crystal	symmetry	system	functional	remark	mean strain normal to the load axis [%]
Sn	P4/nmm	+2% [001] uniaxial strain	PBEsol	-	2.755
SbB7N8	Cm	+0.75% uniaxial strain along [010]	PBE+D3(BJ)	doubtful: the k-mesh, or the interpolation on it, may be too coarse	-0.180
CoPt2Ni2Si4	P3m1	+1% uniaxial strain along [0001]	PBE	-	-0.199
Mg2SSe	P-4m2	-1% uniaxial strain along [110]	PBEsol	-	0.423